r²SCAN+U predicts that Co2O7V2 in P21/c has a separation of the two highest valence bands in the VBM spin channel of 0.00 eV.